Simulation summary

A Si dangling bond (backed by two Si and one Ge, a centre of the Pb family) near the interface of SiO2/Si0.75Ge0.25(001) interface with the Si0.75Ge0.25 strained to Si (0.9 Å into the Si0.75Ge0.25 from interface 1, total charge +1, reaction: Si-H + H in a bond of the channel → bare Si + H2) was studied in r²SCAN (remark: one path at one site in one model; a lower spin state wasn't relaxed; the same calculation in HSE06 missed its lab check), where its transition-state energy relative to an isolated neutral dangling bond, gas-phase H2 and a hole at the valence-band maximum of Si0.75Ge0.25 equals 1.11 eV and its final-state energy relative to the isolated neutral dangling bond, gas-phase H2 and a hole at the Si0.75Ge0.25 VBM equals 0.34 eV.